r2SCAN with HSE06 band edges run on SnTiBa2O6 in Fm-3m, fluorine substituting for oxygen (F(O)) (remark: further charges may be stable) finished: unpaired-electron count n_unp at a net charge of +1 = 0.00, unpaired-electron count n_unp at a net charge of 0 = 1
r2SCAN with HSE06 band edges run on Cu2Al2SeS3 in C2, Al vacancy (remark: further charges may be stable) finished: unpaired-electron count n_unp at a net charge of 0 = 1, unpaired-electron count n_unp at a net charge of -1 = 2, unpaired-electron count n_unp at a net charge of -2 = 1, unpaired-electron count n_unp at a net charge of -3 = 0.00
r2SCAN with HSE06 band edges run on orthorhombic TiBaO3, lanthanum substituting for barium (La(Ba)) (remark: further charges may be stable; By its imaginary polar vibration the perfect crystal would distort at 0 K, and these numbers are for the undistorted form) finished: unpaired-electron count n_unp at a net charge of +1 = 0.00, unpaired-electron count n_unp at a net charge of 0 = 1
r2SCAN with HSE06 band edges run on Hf3O3N2 in Cm, sulfur substituting for nitrogen (S(N)), 2a site at (0.62, 0, 0.69) finished: unpaired-electron count n_unp at a net charge of +1 = 0.00, unpaired-electron count n_unp at a net charge of -2 = 1